Calculated properties

an isolated pair of neutral V and Os atoms, lowest electronic state found, classical scattering by the repulsive part of the potential, by centre-of-mass energy / scalar-relativistic MP2 (remark: not checked against measurements; far from CCSD(T), as second order isn't enough) / momentum-transfer cross section (at 100 eV) 3.81 Å² / momentum-transfer cross section (at 300 eV) 2.58 Å² / momentum-transfer cross section (at 1000 eV) 1.52 Å² / momentum-transfer cross section (at 3000 eV) 0.829 Å²
GaSb (gallium antimonide), Ge(Ga) center / DD-RSH-CAM (remark: an unsure finite-size correction; spin-orbit coupling matters here, and is left out; this method missed its lab check) / transition level above valence band (+1/0) 0.92 eV / transition level below conduction band (+1/0) 0.10 eV
clean Ru(0001), reaction HexSH → C6H13S* + H* (HexSH = hexanethiol), supercell area 1.01 nm², p_gas = 10 Pa / transition-state theory on r2SCAN+rVV10 (remark: this method missed its lab check on sticking probabilities; an upper limit; no saddle was found) / log10 of the reaction probability per collision (250 °C) 0.0
clean Pt(111), C atom (in C10H9Ru; bonded to H, 2 C and Ru; one of 9 alike) of the adsorbed product of the step RuCp2 → C10H9Ru* + H* (RuCp2 dissociates at a C-H bond of a ring), adsorbed at an areal density of 0.94/nm² / r2SCAN ΔSCF on r2SCAN+rVV10 geometries (remark: not checked against measurements; the program warned about the relaxation's electronic state; the product may have lower forms; a charge-transfer final state, so the main line may lie higher) / core-level C 1s binding-energy shift (relative to C bonded to H, 2 C and Ru in gaseous RuCp2, after adding the adsorbate-free surface's work function) 0.52 eV / final-state (screening) part of the C 1s shift (relative to C bonded to H, 2 C and Ru in gaseous RuCp2, after adding the adsorbate-free surface's work function) -1.92 eV
amorphous-like RuO2 layer on Ru(0001) with 3.8 surface OH per nm² (modelling Ru's native oxide), HfCl4 adsorbed on a full inhibitor layer of aniline (bound by aniline + OH* → C6H6N* + H2O; 3.8 per nm²), simulation cell cross-section 1.57 nm² / rev-vdW-DF2//r2SCAN+rVV10 (remark: not checked against measurements; its electronic state is in doubt; one patch of a glass that a learned potential made) / molecular adsorption energy (negative if bound) -0.36 eV
amorphous In-Ga-Zn oxide (In:Ga:Zn = 5:1:3), O atom (bonded to 2 In, 1 Ga and 1 Zn at 1.89 to 2.42 Å), defect-free, quenched sample 4 / r2SCAN meta-GGA (remark: such values missed their lab check; a learned potential made the glass) / quadrupole coupling C_Q of ¹⁷O 3.82 MHz / field-gradient asymmetry η 0.35
isolated slab with 5 metal-atom layers built from bulk P21/c HfO2 in the (-111) orientation, H2O adsorbed on both faces, 3 per 44 Å² on each / LDA on r2SCAN+rVV10 geometries (remark: not checked against measurements) / energy relative to the bulk monoclinic (P21/c) phase and free H2O at 0 K -109.4 meV per cation
amorphous In-Ga-Zn oxide (In:Ga:Zn = 1:2:1), O atom (neighbours Ga at 1.88 Å (which has 4 O), Zn at 1.92 Å (4 O), Zn at 1.95 Å (4 O)), defect-free, quenched sample 4 / LAK ΔSCF on r2SCAN geometries (remark: not checked against measurements; a learned potential made the glass) / core-level O 1s binding-energy shift (relative to its element's mean in the defect-free film) -0.26 eV